First-principles data

1. dried amorphous SiO2, with strained, exposed Si and 1.4 free OH per nm², SiH4 adsorbed, 1.45 nm² cell, gas at 10 Pa: transition-state theory on HSE06-D3(BJ)//r2SCAN+rVV10 (remark: not checked against measurements; one patch of a glass that a learned potential made; the slab has a lower form) log10 of the equilibrium fractional coverage of the molecular (non-dissociated) precursor state at 250 °C, ignoring its reactions -6.5
2. bare TiN(100), bis(ethylcyclopentadienyl)ruthenium adsorbed on a full inhibitor layer of pyrrole (bound by pyrrole → C4H4N* + ½ H2; 3.9 per nm²), 1.78 nm² cell, gas at 10 Pa: transition-state theory on rev-vdW-DF2//r2SCAN+rVV10 (remark: not checked against measurements; the inhibitors move aside, over an unknown barrier; with estimated vibrations) log10 of the equilibrium fractional coverage of the molecular (non-dissociated) precursor state at 250 °C, ignoring its reactions -11.2
3. bare (0001) face of ruthenium, WF6 adsorbed, surface cell area 1.01 nm², p = 10 Pa: transition-state theory on rev-vdW-DF2//r2SCAN+rVV10 (remark: this method missed its lab check on desorption) log10 of the equilibrium fractional coverage of the molecular (non-dissociated) precursor state at 250 °C, ignoring its reactions -7.7
4. a-Si3N4 with 4.3 NH2/nm² and 4.3 NH/nm², 2,2,6,6-tetramethyl-3,5-heptanedione (enol) adsorbed, surface cell area 2.33 nm², p = 10 Pa: transition-state theory on HSE06-D3(BJ)//r2SCAN+rVV10 (remark: not checked against measurements; one patch of a glass that a learned potential made; the slab has a lower form) log10 of the equilibrium fractional coverage of the molecular (non-dissociated) precursor state at 250 °C, ignoring its reactions -6.4
5. bare (110) face of tungsten, MoCl5 adsorbed on a full inhibitor layer of (dimethylamino)trimethylsilane (bound by SiMe3(NMe2) → SiC5H14N* + ½ H2; 2.0 per nm²), less one molecule per cell,, surface cell area 1.48 nm², p = 10 Pa: transition-state theory on optB88-vdW//r2SCAN+rVV10 (remark: not checked against measurements; with estimated vibrations) log10 of the equilibrium fractional coverage of the molecular (non-dissociated) precursor state at 400 °C, ignoring its reactions 0.0
6. amorphous Al2O3 with 7.2 OH per 100 Å² of surface, MoO2Cl2 adsorbed on a full inhibitor layer of CF3COOH (bound by CF3COOH + OH* → C2O2F3* + H2O; 3.6 per nm²), surface cell area 1.11 nm², p = 10 Pa: transition-state theory on rev-vdW-DF2//r2SCAN+rVV10 (remark: not checked against measurements; one patch of a glass that a learned potential made; the slab has a lower form; with estimated vibrations) log10 of the equilibrium fractional coverage of the molecular (non-dissociated) precursor state at 400 °C, ignoring its reactions -10.0
7. amorphous HfO2 with 6.7 OH per 100 Å² of surface, dimethylbis(methylcyclopentadienyl)hafnium adsorbed, surface cell area 1.19 nm², p = 10 Pa: transition-state theory on r2SCAN+rVV10 (remark: not checked against measurements; crowded by its periodic images; one patch of a glass that a learned potential made) log10 of the equilibrium fractional coverage of the molecular (non-dissociated) precursor state at 250 °C, ignoring its reactions -1.5
8. amorphous WO3 surface bearing 4.1 OH groups per square nanometer, a model of the native oxide on W metal, tricarbonyl(trimethylenemethane)ruthenium adsorbed on a full inhibitor layer of trimethoxy(propyl)silane (bound by Si(nPr)(OMe)3 + H* → SiC5H13O2* + CH4O; 2.0 per nm²), surface cell area 1.46 nm², p = 10 Pa: transition-state theory on r2SCAN+rVV10 (remark: not checked against measurements; one patch of a glass that a learned potential made; with estimated vibrations) log10 of the equilibrium fractional coverage of the molecular (non-dissociated) precursor state at 250 °C, ignoring its reactions -9.1
9. bare Cu(111), (cyclopentadienyl)tris(dimethylamido)hafnium adsorbed on a full inhibitor layer of pivalic acid (bound by tBuCOOH → C5H9O2* + ½ H2; 3.4 per nm²), 1.48 nm² cell, gas at 10 Pa: transition-state theory on optB88-vdW//r2SCAN+rVV10 (remark: not checked against measurements; with estimated vibrations) log10 of the equilibrium fractional coverage of the molecular (non-dissociated) precursor state at 250 °C, ignoring its reactions -8.0
10. bare Mo(110), bis(diethylamino)silane adsorbed, 1.12 nm² cell, gas at 10 Pa: transition-state theory on rev-vdW-DF2//r2SCAN+rVV10 (remark: this method missed its lab check on desorption; crowded by its periodic images) log10 of the equilibrium fractional coverage of the molecular (non-dissociated) precursor state at 250 °C, ignoring its reactions 0.0
11. hydroxylated ZrO2(-111) in the monoclinic phase, with 4.5 bridging OH/nm², tetrakis(dimethylamido)hafnium adsorbed on a full inhibitor layer of aniline (bound by aniline + OH* → C6H6N* + H2O; 2.3 per nm²), surface cell area 1.33 nm², p = 10 Pa: transition-state theory on r2SCAN+rVV10 (remark: not checked against measurements; it binds more strongly between the inhibitors; rates may be too high at low temperature; with estimated vibrations) log10 of the equilibrium fractional coverage of the molecular (non-dissociated) precursor state at 250 °C, ignoring its reactions -6.6
12. amorphous Ta2O5 with 4.7 OH per 100 Å² of surface, tetrakis(dimethylamido)hafnium adsorbed on a full inhibitor layer of butanethiol (bound by BuSH + OH* → C4H9S* + H2O; 3.1 per nm²), less one molecule per cell,, surface cell area 1.27 nm², p = 10 Pa: transition-state theory on rev-vdW-DF2//r2SCAN+rVV10 (remark: not checked against measurements; one patch of a glass that a learned potential made; the slab has a lower form; with estimated vibrations) log10 of the equilibrium fractional coverage of the molecular (non-dissociated) precursor state at 250 °C, ignoring its reactions -9.8